First-principles data

## Ca2ZrTiO6 (space group No. 87)
PBE results
remark: doubtful
directionally averaged hole effective mass (harmonic mean): 0.747 m0

## CaSc2Sn2 (space group No. 99), P = 8 GPa
PET-MAD-S 1.6 (machine-learned potential) results
remark: doubtful: it relaxed to a cell whose proportions differ from the given one's by over 8%
average volume per atom: 28.9 Å^3/atom

## GaN (space group No. 194), P = 6 GPa
PBE results
remark: doubtful: the pseudopotential, basis or grid may have caused an error
theoretical E_g: 1.24 eV
experimental value: GaN (hexagonal) at ambient pressure: band gap = 3.4 eV (298 K, direct, approximate)

## Ta3MoVC5 (space group No. 160)
PET-OMAD-S (machine-learned potential) results
wavenumber of the lowest-lying optical phonon at the Brillouin zone centre (negative if imaginary): 78.70 1/cm